Task: estimate the r2SCAN result for CaO5ReTl in No. 63.
Answer: shear elastic modulus 18 GPa and modulus of elasticity 43 GPa

Task: estimate the r2SCAN+rVV10 result for the (021) surface of Rb2CeS3 in C2/m.
Answer: surface formation energy 0.49 J/m²

Q: What does HSE06 give for Na3O4Sb in No. 13?
A: The calculated bandgap is 4.15 eV.

Q: What does r2SCAN give for In34N36W in No. 143?
A: The atomic volume is 15.8 Å^3/atom.

Q: What does r2SCAN+rVV10 give for Ca5YWO5NF6 in P1?
A: The mass per unit volume is 4.36 g/cm³, the energy above the lowest-energy combination of other phases is 65 meV/atom and the cohesive energy of the solid is 6.05 eV/atom.

Q: What does r2SCAN give for a neutral N monovacancy in N13V2W10 in No. 25?
A: The vacancy-induced change in total magnetic moment is 0.36 Bohr magnetons.

Q: What does r2SCAN give for B4La5N9 in No. 57?
A: The mass per unit volume is 6.01 g/cm³, the energy above the lowest-energy combination of other phases is 3 meV/atom and the cohesive energy of the solid is 6.43 eV/atom.
Measurements on B4La5N9 (orthorhombic) find a density of 6 g/cm³ (single crystal, X-ray density).

Task: estimate the r2SCAN+rVV10 result for CsLiSn2 in P63/mmc.
Answer: mass per unit volume 4.21 g/cm³, energy above the lowest-energy combination of other phases 31 meV/atom and cohesive energy of the solid 2.71 eV/atom

Q: What does r2SCAN+rVV10 give for Cd31Se8TcTe24 in No. 35?
A: The largest atomic magnetic moment is 3.36 Bohr magnetons, the magnetization is 0.00 T and the energy gain of the FM state over the most stable alternative spin configuration is -2 meV per magnetic atom.

Task: estimate the HSE06 result for NbS4Tl3 in No. 43.
Answer: calculated min. direct gap 2.68 eV and calculated E_g^SOC 2.49 eV
Experimentally, NbS4Tl3 (I-43m) has a band gap of 2.58 eV and an optical gap of 2.5 eV (optical transmittance edge).

Task: estimate the r2SCAN result for cubic BaO3V.
Answer: mass per unit volume 6.44 g/cm³, energy above the lowest-energy combination of other phases 79 meV/atom, cohesive energy of the solid 6.00 eV/atom and electronic DOS g(E_F) 0.30 per eV per atom

Task: estimate the r2SCAN result for NiZr8As4Te8 in R-3m.
Answer: ΔE_f -1.10 eV/atom

Task: estimate the r2SCAN result for Ba3Ir2O9 in No. 166.
Answer: bulk modulus 104 GPa

Task: estimate the r2SCAN result for CeFeGe2 in P-1.
Answer: atomic volume 19.5 Å^3/atom

Q: What does r2SCAN give for an Os2Re2YZr(111) slab in No. 36?
A: The surface formation energy is 2.71 J/m².

Task: estimate the HSEsol result for Li2O in No. 225.
Answer: calculated min. direct gap 7.28 eV and mass per unit volume 2.13 g/cm³
Experiment gives it a density of 2 g/cm³ (293 K).

Q: What does r2SCAN give for Pt7RhTa4 in No. 5?
A: The bulk modulus is 274 GPa.

Task: estimate the PBEsol result for a BeGe2Pt4Si(100) slab in No. 4.
Answer: surface formation energy 1.17 J/m²

Task: estimate the r2SCAN result for Ti4Pd20AgAu11In4 in P4/mmm (remark: the magnetic order is undecided).
Answer: magnetic moment 0.00 μ_B/atom

Task: estimate the r2SCAN+rVV10 result for CaO6PdSn2 in No. 65.
Answer: ΔE_f -1.99 eV/atom

Task: estimate the r2SCAN result for Na2MoO4 in Fd-3m.
Answer: bulk modulus 60 GPa

Q: What does r2SCAN+rVV10 give for the (112) surface of AgCu2VTe4 in P-42m (remark: may be polar)?
A: The surface formation energy is 0.64 J/m².

Task: estimate the r2SCAN result for Ba2SrH6 in P-62m.
Answer: mass per unit volume 4.02 g/cm³, energy above the lowest-energy combination of other phases 5 meV/atom and cohesive energy of the solid 2.85 eV/atom

Q: What does r2SCAN0 give for Sr15Be(O2)16 in Cm?
A: The atomic volume is 13.9 Å^3/atom.

Q: What does r2SCAN give for ordered Hf0.5Zr0.5N in No. 141?
A: The bulk modulus is 273 GPa.

Q: What does r2SCAN+rVV10 give for Pb4ZrTiO12 in P21/c?
A: The mass per unit volume is 8.20 g/cm³ and the cohesive energy of the solid is 5.03 eV/atom.

Q: What does r2SCAN give for the (0001) surface of Hf6Rh7As3Te4 in R3 (remark: may be polar)?
A: The surface formation energy is 1.50 J/m².

Task: estimate the r2SCAN result for As23Ga23Sn2 in No. 25.
Answer: atomic volume 23.3 Å^3/atom

Task: estimate the r2SCAN result for the (10-12) surface of YbAgSn in P-6m2.
Answer: surface formation energy 1.01 J/m²

Q: What does r2SCAN+U give for Mn2O6SbSc in No. 146?
A: The magnetic moment is 0.00 μ_B/atom.

Task: estimate the r2SCAN+DMFT at 600 K with a fixed double counting result for Co6GeSi in Pmmn (double counting: fixed, kelvin: 600).
Answer: minimum of the magnetic-ion character at the VBM and at the CBM (DMFT, 0 if gapless or if the gap is set by a wide band) 0.00 %

Task: estimate the r2SCAN+rVV10 result for alphaII-O5PV.
Answer: ΔE_f -2.48 eV/atom
In the lab, O5PV (phase not stated) shows a formation enthalpy of -1658.5 kJ/mol (298 K).